Computed values

When PdCoO₂ delafossite (+0.8% biaxial strain in the (10-10) plane) is calculated with LDA, the density of states within about 0.2 eV of the Fermi level is 0.215 states/eV per atom and the mean Fermi velocity is 4.150 10⁵ m/s.
We ran HISS on NbSn₂ (I4/mmm) and found that its density of states within about 0.2 eV of the Fermi level is 0.310 states/eV per atom and its mean Fermi velocity is 7.217 10⁵ m/s.
We ran PBEsol on Ir₃Si (P4/mmm) and found that its density of states within about 0.2 eV of the Fermi level is 1.123 states/eV per atom, its mean Fermi velocity is 3.722 10⁵ m/s, its shear modulus (Hill average) is 120.3 GPa, its Young's modulus (Hill average) is 321.9 GPa, its elastic constant C11 is 536.2 GPa and its elastic constant C12 is 149.3 GPa.
We ran r2SCAN on Mo₂Ru₃Al (Cmmm) (on the lattice of Nb2Ru3Al) and found that its density of states within about 0.2 eV of the Fermi level is 0.881 states/eV per atom, its Drude plasma energy (mean over directions) is 4.915 eV and its resistivity times mean free path, ρλ (mean over directions) is 8.693 10⁻¹⁶ Ω m².
When hexagonal YSi₂ (+1.6% uniaxial strain along [0001], other dimensions held) is calculated with HSE06, the density of states within about 0.2 eV of the Fermi level is 0.598 states/eV per atom, the mean Fermi velocity is 6.590 10⁵ m/s, the energy relative to the unstrained cell is 2.231 meV/atom and the uniaxial stress, positive in tension is 1.845 GPa.
When B2 VRu (Pm-3m) is calculated with LDA, the density of states within about 0.2 eV of the Fermi level is 1.669 states/eV per atom and the mean Fermi velocity is 3.010 10⁵ m/s.
We ran optB86b-vdW on Nb₃Ta₂Mo₂ (R-3m) (on the lattice of Nb3W2Mo2) and found that its density of states within about 0.2 eV of the Fermi level is 0.883 states/eV per atom.
We ran rSCAN on Mg2Sc2Ag3 (R-3m) and found that its density of states within about 0.2 eV of the Fermi level is 0.510 states/eV per atom.
We ran HISS on Sr₂Ca (I4/mmm) (remark: doubtful: the average over energy may be far from the value at the Fermi level itself, and can even change the other way) and found that its density of states within about 0.2 eV of the Fermi level is 0.954 states/eV per atom.
When NbRu₂Mo₅ (I4/mmm) is calculated with r2SCAN+SOC, the density of states within about 0.2 eV of the Fermi level is 1.175 states/eV per atom.
When Sc₆Sn₂C (Fm-3m) (on the lattice of Sc6Sn2O) is calculated with LDA, the density of states within about 0.2 eV of the Fermi level is 0.923 states/eV per atom.
When AgNi₇ (P4/mmm) is calculated with LDA, the density of states within about 0.2 eV of the Fermi level is 1.624 states/eV per atom, the spin polarisation near the Fermi level is -75.84 % and the largest spin moment on one atom is 0.616 μB.
When Zr₂HfC₂N (P-3m1) (on the lattice of Zr2NbC2N) is calculated with vdW-DF-cx, the density of states within about 0.2 eV of the Fermi level is 0.172 states/eV per atom.
When ordered Hf₀.₅Zr₀.₅Au₄ (P4/m) is calculated with PBEsol+SOC (remark: doubtful), the density of states within about 0.2 eV of the Fermi level is 0.344 states/eV per atom.
We ran r2SCAN+SOC on SrAg₅ (F-43m) and found that its density of states within about 0.2 eV of the Fermi level is 0.446 states/eV per atom.
When CrPb₂ (P6₂22) is calculated with HSE06 (remark: not the ground state), the density of states within about 0.2 eV of the Fermi level is 0.405 states/eV per atom, the spin polarisation near the Fermi level is 6.92 % and the largest spin moment on one atom is 4.512 μB.
When TaIr (P4/mmm) (+1.5% uniaxial strain along [100], other dimensions held) is calculated with HSE06, the density of states within about 0.2 eV of the Fermi level is 0.619 states/eV per atom, the mean Fermi velocity is 7.286 10⁵ m/s, the energy relative to the unstrained cell is 4.366 meV/atom and the uniaxial stress, positive in tension is 6.584 GPa.
When Sr₂Ni₂Si₅Ge (Amm2) (at 4 GPa) is calculated with r2SCAN, the density of states within about 0.2 eV of the Fermi level is 0.282 states/eV per atom.
We ran HISS on Nb2W3Mo4 (P-3m1) (-0.5% biaxial strain in the (0001) plane) and found that its density of states within about 0.2 eV of the Fermi level is 0.265 states/eV per atom, its energy relative to the unstrained cell is 1.150 meV/atom and its mean in-plane stress, positive in tension is -2.158 GPa.
We ran r2SCAN on Sn₃S (R-3c) and found that its density of states within about 0.2 eV of the Fermi level is 0.490 states/eV per atom.
We ran PBEsol on ScAg₄Al (F-43m) (on the lattice of ScCu4Al) and found that its density of states within about 0.2 eV of the Fermi level is 0.240 states/eV per atom.
We ran PBEsol on PdIn₄Sb (C2/m) and found that its density of states within about 0.2 eV of the Fermi level is 0.434 states/eV per atom, its Drude plasma energy (mean over directions) is 6.766 eV and its resistivity times mean free path, ρλ (mean over directions) is 11.18 10⁻¹⁶ Ω m².
When Ru₂Co (C2/c) is calculated with HSE06 (remark: doubtful: the cell isn't fully relaxed), the density of states within about 0.2 eV of the Fermi level is 0.582 states/eV per atom, the spin polarisation near the Fermi level is -10.68 % and the largest spin moment on one atom is 2.215 μB.
We ran BLYP+SOC on MgZrIrNi (F-43m) and found that its density of states within about 0.2 eV of the Fermi level is 0.620 states/eV per atom.
We ran HSE06 on LaScCuSi2 (I-4m2) and found that its density of states within about 0.2 eV of the Fermi level is 0.428 states/eV per atom.
When Mo3GeSi2 (P4/mmm) is calculated with PBEsol, the density of states within about 0.2 eV of the Fermi level is 1.052 states/eV per atom, the Drude plasma energy (mean over directions) is 6.875 eV, the Drude plasma energy (in the basal plane) is 7.110 eV, the Drude plasma energy (along c) is 6.378 eV, the resistivity times mean free path, ρλ (mean over directions) is 5.399 10⁻¹⁶ Ω m² and the resistivity times mean free path, ρλ (in the basal plane) is 4.975 10⁻¹⁶ Ω m².
We ran PBEsol on SrGdO₄ (Cm) (remark: doubtful: the cells may be in different spin or electronic states, so their differences needn't come from the stated change) and found that its density of states within about 0.2 eV of the Fermi level is 0.512 states/eV per atom.
When ZrAgAu₄ (F-43m) is calculated with vdW-DF-C09, the density of states within about 0.2 eV of the Fermi level is 0.601 states/eV per atom.
We ran PBEsol on Ca₂FeCo₃Si₂P₂ (C2) (+1.2% biaxial strain in the (001) plane) and found that its density of states within about 0.2 eV of the Fermi level is 0.498 states/eV per atom, its energy relative to the unstrained cell is 3.457 meV/atom and its mean in-plane stress, positive in tension is 3.125 GPa.
When ZrSnSe2Te2 (P3m1) (on the lattice of ZrTiSe2Te2) is calculated with r2SCAN+rVV10+SOC, the density of states within about 0.2 eV of the Fermi level is 0.232 states/eV per atom.
When LaPdMnGe₂ (I-4m2) (+2% biaxial strain in the (110) plane, other dimensions held) is calculated with r2SCAN+rVV10, the density of states within about 0.2 eV of the Fermi level is 0.314 states/eV per atom, the spin polarisation near the Fermi level is 11.23 %, the largest spin moment on one atom is 4.034 μB, the energy relative to the unstrained cell is 10.78 meV/atom and the mean in-plane stress, positive in tension is 4.254 GPa.
We ran AM05 on ScCoRhSi₂ (I-4m2) and found that its density of states within about 0.2 eV of the Fermi level is 0.472 states/eV per atom.